argutite (germanium dioxide), complex formed by a vacant O site and a substitutional N impurity at the O site, charge 0, spin 1/2, about C2v symmetry, nucleus: Ge with 6 O at 1.87 to 1.92 Å, 5.33 Å from the atom with the most spin, mean of 4 alike by r²SCAN on HSE06 geometries (remark: this charge is never the stable one; the isotropic part lacks core polarization) → isotropic ⁷³Ge hyperfine constant -11.9 MHz, anisotropic ⁷³Ge hyperfine coupling constant b (A∥ = a + 2b) -0.10 MHz
OH-terminated monoclinic ZrO2(001) (7.5 bridging OH nm⁻²), band of the bend of OH bonded to two Zr (the 4th highest in wavenumber of 4 such; one mode per cell) at the reacting site after the step O-H* + MoO2Cl2 → O-MoO2Cl* + HCl, cell area 1.1 nm² by rev-vdW-DF2 (remark: not checked against measurements; the product may have lower forms; less sure, as it couples to atoms that were held) → surface-normal component of the infrared intensity per cell 0.8 km/mol